VW2TiSi8 (space group P4/mmm) was studied in PET-OMat-S (machine-learned potential), where its volume equals 13.6 Å³/atom.
Within TM, Sc3Pd2Zn (space group P4/mmm) is found to have a volume of 17.9 Å³/atom.
SnZrPb₂O₇ (space group C2) was studied in DFT-PBEsol (remark: doubtful: the gap is so narrow that the bands may be crossed or inverted), where its calculated band gap equals 0.07 eV.
As measured, Te (trigonal) has a band gap of 0.33 eV (thermal gap). Within LDA (VWN), Te (space group Pm3̄m) is found to have a calculated band gap of 0.00 eV.
Within DFT-r2SCAN, TeO2 (space group C2) (+1.5% biaxial strain in the (100) plane) is found to have an energy relative to the unstrained cell of 1.275 meV/atom and a mean in-plane stress, positive in tension of 0.860 GPa.
La₃Y₃Hg₃Mg₂Al (space group Imm2) was studied in DFT-PBEsol (remark: without LO-TO splitting), where its highest zone-center phonon equals 231 cm-1.
Within DFT-r2SCAN, Ti4TaV3Mn2 (space group Amm2) is found to have a volume of 14.5 Å³/atom.
RaMgPH (space group P3m1) (+1% biaxial strain in the (0001) plane) was studied in rVV10+SOC, where its lowest optical phonon at the zone centre (negative if imaginary) equals 118.1 cm⁻¹.